First-principles data

Within r²SCAN+rVV10, HgBeSe2 (space group P41212) is found to have a crystallographic density D_x of 6.65 g/cm³, an E_compound − E_competing phases of 90 meV per atom and an E_coh of 3.02 eV per atom. the (01-12) hexagonal La2O3 surface (space group P-3m1) was studied in DFT (r2SCAN), where its E_surf equals 0.87 J m-2. Within r²SCAN+U, BaNi2SiO6 (space group Cm) is found to have a V/N of 12.6 Å3/atom. Within r²SCAN+U, HgNi3O4 (space group R-3m) is found to have an E_f of -0.95 eV per atom. Within DFT (r2SCAN), AlN (space group Pa-3) is found to have a crystallographic density D_x of 3.40 g/cm³, an E_compound − E_competing phases of 459 meV per atom and an E_coh of 5.36 eV per atom. As measured, AlN (2H, P63mc) has a density of 3.26 g/cm³. As measured, AlN (P63mc) has a cohesive energy of 5.76 eV per atom (heats of formation). TlVO3 (space group Pm-3m) (double counting: following, bands: pbesol, kelvin: 600) was studied in PBEsol+DMFT at 600 K, paramagnetic, where its DMFT gap in the paramagnetic phase equals 0.0 eV, its DMFT mass enhancement 1/Z equals 1.30, its DMFT-calculated electronic heat capacity coefficient per f.u. equals 10.4 mJ/(mol K²), its max. long-lived local moment m_z (DMFT, PM phase) equals 0.31 μB and its largest instantaneous local magnetic moment along one axis from DMFT equals 1.56 μB. CuAgBi (space group P1) was studied in r²SCAN+rVV10, where its crystallographic density D_x equals 9.85 g/cm³, its E_compound − E_competing phases equals 43 meV per atom, its E_coh equals 3.24 eV per atom and its D(E_F) equals 0.26 per eV per atom. Within DFT (r2SCAN), ordered Mg0.875Zn0.125CoN (space group P-4m2) is found to have a net magnetic moment μ of 0.00 Bohr magnetons per atom. Within DFT (r2SCAN), Mn2Ti3N5 (space group R-3m) is found to have a V/N of 9.9 Å3/atom. MnHfN2 (space group P2/c) was studied in DFT (r2SCAN), where its net magnetic moment μ equals 0.00 Bohr magnetons per atom. Within DFT (r2SCAN), CoRh2Te4 (space group Fd-3m) is found to have a crystallographic density D_x of 7.73 g/cm³, an E_compound − E_competing phases of 70 meV per atom and an E_coh of 3.85 eV per atom. Within DFT (r2SCAN), the (1 1 0) LiHfMnH6 surface (space group F-43m) (no spin) is found to have an E_surf of 1.45 J m-2. Within DFT (r2SCAN), TaW2N5 (space group C2/m) is found to have a computed VBM–CBM gap of 0.00 eV. Within DFT (r2SCAN), the (0 1 0) K3AsS4 surface (space group Pnma) is found to have an E_surf of 0.23 J m-2. Within DFT (r2SCAN), Mn3FeSi4 (space group R3) is found to have a crystallographic density D_x of 5.96 g/cm³, an E_compound − E_competing phases of 21 meV per atom, an E_coh of 4.44 eV per atom and a D(E_F) of 0.29 per eV per atom. Within HSEsol, BiRuO4 (space group C2/c) is found to have an E_f of -1.08 eV per atom. Within DFT (r2SCAN), Fe9Al13Ge2 (space group C2/m) is found to have a largest atomic magnetic moment of 1.13 μB, a magnetic polarization J of 0.00 T and a magnitude of the spin polarization at the Fermi level of 0.00 %. Within r²SCAN+U, CuCo3O4 (space group R-3m) is found to have a net magnetic moment μ of 0.00 Bohr magnetons per atom. Within r²SCAN+U, Co2Fe6VO8(PO4)3 (space group C2) is found to have an E_f of -2.00 eV per atom. BiSc2AlTe5 (space group Pm) was studied in r²SCAN+rVV10, where its crystallographic density D_x equals 5.69 g/cm³, its E_compound − E_competing phases equals 33 meV per atom, its E_coh equals 3.98 eV per atom and its D(E_F) equals 0.08 per eV per atom. Within r²SCAN+rVV10, BiSiSe3 (space group R-3) is found to have a bulk modulus B_0 of 28 GPa. BaS3O9 (space group P2/c) was studied in hybrid DFT (HSE06), where its computed direct gap E_g^dir equals 4.62 eV, its crystallographic density D_x equals 2.41 g/cm³ and its E_compound − E_competing phases equals 36 meV per atom. Within a fit to the RPA's screening (on r²SCAN's bands), ilmenite AgSbO3 (space group R-3) is found to have an inverse screening length μ of 1.41 Å⁻¹. ScAuGe (space group F-43m) was studied in SCAN, where its computed VBM–CBM gap equals 0.53 eV. Within r²SCAN+rVV10, Y2TiO3(O2)2 (space group Pnma) is found to have a V/N of 11.5 Å3/atom. Within DFT (r2SCAN), Ta3Nb6Mo (space group P21/m) is found to have a bulk modulus B_0 of 191 GPa. Within hybrid DFT (HSE06), CeFeAl3Si (space group P21/m) is found to have a computed VBM–CBM gap of 0.00 eV. Mg5SiP2 (space group C2/c) was studied in DFT (r2SCAN), where its net magnetic moment μ equals 0.00 Bohr magnetons per atom. Within DFT (r2SCAN), ReCoB (space group Pnma) is found to have a shear modulus of 148 GPa and an elastic modulus (E) of 393 GPa. Within DFT (r2SCAN), TiV2N3 (space group Immm) is found to have a net magnetic moment μ of 0.00 Bohr magnetons per atom. Within HSE06+D3, C28H26O2N8S16 (space group P-1) is found to have an E_f of 0.05 eV per atom. IrTaO4 (space group Cmmm) was studied in DFT (r2SCAN), where its net magnetic moment μ equals 0.00 Bohr magnetons per atom.